At the LAK on r2SCAN geometries level, an O atom (bonded to 1 Ga and 2 Zn at 1.79 to 2.05 Å) in amorphous InGaZnO_x (In/Ga/Zn molar ratio 3/1/2) (melt-quench model no. 4, without defects) (remark: such values missed their lab check; a learned potential made the glass) shows a NQCC C_Q for ¹⁷O of -2.10 MHz.
At the HSE06 on r2SCAN geometries level, an O atom (bonded to 1 In, 1 Ga and 1 Zn at 1.88 to 2.13 Å) in amorphous InGaZnO₄ quenched at 270 K/ps (melt-quench model no. 8, without defects) (remark: such values missed their lab check; a learned potential made the glass) shows a NQCC C_Q for ¹⁷O of 4.66 MHz.
At the r²SCAN level, an O atom (bonded to 3 In and 1 Zn; 2.87 Å from the defect) at an O vacancy holding two H (charge +2; as one H on metal and a hydroxyl; the missing O was bonded to 1 In and 2 Zn; nearest metals Zn at 1.9 Å, In at 2.2 Å, Zn at 2.4 Å, In at 3.1 Å and Zn at 3.6 Å) in amorphous InGaZnO_x (In/Ga/Zn molar ratio 2/1/3) (remark: such values missed their lab check; a learned potential made the glass) shows a NQCC C_Q for ¹⁷O of 3.76 MHz and an EFG tensor asymmetry of 0.64.
According to HSE06 on r2SCAN geometries, an O atom (neighbours Ga at 1.80 Å (which has 4 O), Ga at 1.89 Å (3 O), Zn at 1.95 Å (5 O); 3.0 Å from the defect) at an O vacancy holding one H (charge -1; as H on metal; the missing O was bonded to 1 In, 1 Ga and 2 Zn; nearest metals Ga at 1.5 Å, In at 1.9 Å, Zn at 2.2 Å, In at 3.0 Å and In at 3.6 Å) in amorphous InGaZnO_x (In/Ga/Zn molar ratio 2/1/2) (remark: such values missed their lab check; a learned potential made the glass; metals trap two of the electrons, and in HSE06 such forms are almost never as stable as charge +1) has a NQCC C_Q for ¹⁷O of 5.05 MHz and an EFG tensor asymmetry of 0.47.
According to r²SCAN, an O atom (bonded to 1 Ga and 2 Zn; 3.05 Å from the defect) at an O vacancy (charge +2; the missing O was bonded to 1 Ga and 2 Zn; nearest metals Zn at 1.9 Å, Ga at 2.4 Å, Zn at 2.5 Å, Ga at 2.8 Å and Zn at 3.6 Å) in amorphous In-Ga-Zn oxide (In:Ga:Zn = 1:3:6) (remark: such values missed their lab check; a learned potential made the glass) has a NQCC C_Q for ¹⁷O of -5.87 MHz and an EFG tensor asymmetry of 0.61.
According to HSE06 on r2SCAN geometries, an O atom (bonded to 2 In and 2 Zn; 3.27 Å from the defect) at interstitial H (charge +1; as a hydroxyl; nearest metals Zn at 2.3 Å, In at 2.6 Å, In at 2.8 Å, In at 2.9 Å and Zn at 3.2 Å) in amorphous In-Zn-O with In:Zn = 1:2 (remark: such values missed their lab check; a learned potential made the glass) has a NQCC C_Q for ¹⁷O of -1.50 MHz.
According to r²SCAN, an O atom (bonded to 3 Ga; 3.75 Å from the defect) at an O vacancy holding one H (charge -1; as H on metal; the missing O was bonded to 3 Ga; nearest metals Ga at 1.7 Å, Ga at 1.9 Å, Ga at 2.2 Å, Ga at 2.7 Å and Ga at 3.2 Å) in non-crystalline Ga₂O₃ (remark: such values missed their lab check; a learned potential made the glass; metals trap two of the electrons, and in HSE06 such forms are almost never as stable as charge +1) has a NQCC C_Q for ¹⁷O of 3.45 MHz and an EFG tensor asymmetry of 0.69.
According to HSE06 on r2SCAN geometries, an O atom (bonded to 1 In and 2 Ga; 3.50 Å from the defect) at interstitial H (charge +1; as a hydroxyl; nearest metals Ga at 2.5 Å, Ga at 2.5 Å, Ga at 2.7 Å, Ga at 2.7 Å and Ga at 2.8 Å) in amorphous In-Ga-Zn oxide (In:Ga:Zn = 1:4:1) (remark: such values missed their lab check; a learned potential made the glass) has a NQCC C_Q for ¹⁷O of 5.08 MHz.
According to LAK on r2SCAN geometries, an O atom (bonded to 2 Ga and 1 Zn; 3.08 Å from the defect) at interstitial H (charge -1; as H on metal; nearest metals Zn at 1.6 Å, Zn at 1.9 Å, Ga at 2.2 Å, Ga at 3.0 Å and Ga at 3.1 Å) in amorphous Ga-Zn-O with Ga:Zn = 1:1 (remark: such values missed their lab check; a learned potential made the glass; usually not the lowest form at this charge) has a NQCC C_Q for ¹⁷O of 4.64 MHz.
At the r²SCAN level, an O atom (bonded to 4 Zn; 3.25 Å from the defect) at an O vacancy holding two H (charge +2; as one H on metal and a hydroxyl; the missing O was bonded to 3 In; nearest metals In at 2.1 Å, In at 2.2 Å, In at 2.9 Å, Zn at 3.5 Å and In at 3.6 Å) in amorphous In-Zn-O with In:Zn = 1:5 (remark: such values missed their lab check; a learned potential made the glass) shows a NQCC C_Q for ¹⁷O of -2.03 MHz and an EFG tensor asymmetry of 0.57.
At the LAK on r2SCAN geometries level, an O atom (bonded to 2 In and 1 Ga; 3.28 Å from the defect) at an O vacancy (charge +2; the missing O was bonded to 1 In and 2 Ga; nearest metals Ga at 2.1 Å, In at 2.3 Å, Ga at 2.8 Å, In at 3.4 Å and Ga at 3.4 Å) in amorphous In-Ga-O with In:Ga = 3:1 (remark: such values missed their lab check; a learned potential made the glass; includes a lasting rearrangement of the glass) shows a NQCC C_Q for ¹⁷O of 5.39 MHz.
According to r²SCAN, an O atom (bonded to 1 In and 2 Ga; 2.78 Å from the defect) at an O vacancy (charge +2; the missing O was bonded to 2 Ga and 1 Zn; nearest metals Zn at 2.2 Å, Ga at 2.3 Å, Ga at 2.3 Å, Ga at 3.0 Å and Ga at 3.2 Å) in amorphous InGaZnO_x (In/Ga/Zn molar ratio 1/2/1) (remark: such values missed their lab check; a learned potential made the glass) has a NQCC C_Q for ¹⁷O of 3.67 MHz and an EFG tensor asymmetry of 0.56.